With DFT-PBEsol, we obtain for 2H-SiC [P63mc] (+3% biaxial strain in the (0001) plane, other dimensions held) a total energy per atom referenced to zero strain of 32.75 meV per atom and a mean in-plane stress (negative in compression) of 16.13 GPa.

Calculations on O3-NaRhO2 [R-3m] (+3% biaxial strain in the (0001) plane) with DFT-PBE yield a total energy per atom referenced to zero strain of 16.98 meV per atom and a mean in-plane stress (negative in compression) of 8.173 GPa.

Calculations on hcp Mg (-3% (0001) biaxial strain) with DFT-PBE (remark: doubtful) yield a total energy per atom referenced to zero strain of 5.577 meV per atom.

Calculations on SiGe [No. 51] (-1% (001) biaxial strain) with PET-OMat-S (machine-learned potential) yield a total energy per atom referenced to zero strain of 1.883 meV per atom and a mean in-plane stress (negative in compression) of -1.382 GPa.

Calculations on PtCoO2 [No. 166] (+4.5% (0001) biaxial strain) with PBE+U yield a total energy per atom referenced to zero strain of 47.87 meV per atom and a mean in-plane stress (negative in compression) of 15.24 GPa.

Calculations on Janus SnSSe [No. 156] (+3% equibiaxial strain in (0001), other strain components zero) with r2SCAN+D3(BJ) yield a total energy per atom referenced to zero strain of 19.35 meV per atom and a mean in-plane stress (negative in compression) of 4.037 GPa.

With PET-MAD-S 1.6 (machine-learned potential), we obtain for marcasite-type FeSe2 [No. 58] (+2.4% equibiaxial strain in (100), other strain components zero) a total energy per atom referenced to zero strain of 16.63 meV per atom and a mean in-plane stress (negative in compression) of 6.249 GPa.

With rSCAN, we obtain for GaAs (uniaxially strained by -1.2% along [110]) a total energy per atom referenced to zero strain of 1.333 meV per atom and a uniaxial stress (+ tensile, − compressive) of -1.515 GPa.

Calculations on GaAlP2 [P-4m2] (-2% biaxial strain in the (001) plane) with GFN1-xTB (tight binding) yield a total energy per atom referenced to zero strain of 5.988 meV per atom and a mean in-plane stress (negative in compression) of -2.233 GPa.

With PET-OMAD-S (machine-learned potential), we obtain for ScAlN2 [P3m1] (+1.2% biaxial strain in the (0001) plane) a total energy per atom referenced to zero strain of 2.214 meV per atom and a mean in-plane stress (negative in compression) of 2.152 GPa.

Calculations on Cu [Fm-3m] (+3% uniaxial strain along [111]) with EAM (force field) yield a total energy per atom referenced to zero strain of 6.167 meV per atom and a uniaxial stress (+ tensile, − compressive) of 5.530 GPa.

With PET-OMAD-S (machine-learned potential), we obtain for InP (+1.5% (111) biaxial strain) a total energy per atom referenced to zero strain of 4.756 meV per atom and a mean in-plane stress (negative in compression) of 1.971 GPa.